DFT results

- Bi4Se3S3 in No. 26: r2SCAN+D4 elastic shear modulus 15 GPa, Young's modulus (Y) 39 GPa
- Ca11Cd(O2)6F12 in No. 1: r2SCAN meta-GGA elastic shear modulus 43 GPa, Young's modulus (Y) 111 GPa
- Ba5SiO4Br6 in C2/c: r2SCAN+rVV10 elastic shear modulus 18 GPa, Young's modulus (Y) 47 GPa
- Ti8Mo2Rh in C2/m: r2SCAN meta-GGA elastic shear modulus 55 GPa, Young's modulus (Y) 148 GPa
- cubic antiperovskite Ca3SnO: r2SCAN meta-GGA elastic shear modulus 52 GPa, Young's modulus (Y) 121 GPa
- CaGdO2 in R-3m: r2SCAN meta-GGA elastic shear modulus 82 GPa, Young's modulus (Y) 205 GPa
- Ca2Fe7O11 in C2/m: r2SCAN+U elastic shear modulus 74 GPa, Young's modulus (Y) 192 GPa
- Sr2Ti6O13 in C2/m: r2SCAN+U elastic shear modulus 62 GPa, Young's modulus (Y) 161 GPa